formula  system  theory  remark  result
amorphous HfO2 on amorphous InGa3Zn2O8  Hf atom (bonded to 1 F at 1.95 Å and 5 O at 1.98 to 2.40 Å; bonded to the added F; 0.6 Å into the amorphous HfO2 from the interface) at an O vacancy with added 2 F (charge 0; 1.4 Å into the amorphous InGa3Zn2O8 from the interface) in a stack  HSE  one small model of the interface; includes a wider rearrangement of the stack  ground-state IAO charge of Hf 1.65 e
Si0.5Ge0.5(100) with OH bound to the Si and H bound to the Ge of every dimer, alternately on either side of the row  recoil ejection of GeH from the surface, simulated at 0 K in a 1.22 nm² cell, one trajectory: GeH (3 Ge-Si bonds to the surface, Ge 2.14 Å below the highest atom) kicked as a whole along the outward normal with 8.597 eV, the departing fragment being the kicked atoms plus any ligands held on them, less any that have broken away  r2SCAN molecular dynamics  -  force opposing the fragment's departure at 149.59 fs 1.97 eV/Å; force opposing the fragment's departure at 193.55 fs -1.42 eV/Å
mono-F diamond(100)-(2×1), one F per dimer atom  etch step (*C)2(*CF)CF + F(g) → (*C)(*CF)CF2 + *C• (F• breaking the C-C back bond), periodic surface cell, 1.01 nm² in area  transition-state theory on HSE06-D3(BJ)//r2SCAN+rVV10  this method missed its lab check on barriers; semilocal DFT tends to lower or remove radicals' barriers  base-10 logarithm of the forward rate per unoccupied site in s⁻¹, from the gas at 1 Torr, 25 °C -50.7; base-10 logarithm of the forward rate per unoccupied site in s⁻¹, from the gas at 1 Torr, 250 °C -27.4; base-10 logarithm of the forward rate per unoccupied site in s⁻¹, from the gas at 1 Torr, 600 °C -14.9
CH3OH* → CH3* + OH* on the Mo(110) surface with 2.3 (Cp) nm⁻² preadsorbed  slab area 1.75 × 10⁻¹⁴ cm² per cell  harmonic transition-state theory on rev-vdW-DF2  this method missed its lab check on clean surfaces' barriers; any barrier to entering the layer is left out  log10 of the reactive sticking probability at 300 °C, assuming no blocking by the layer -4.2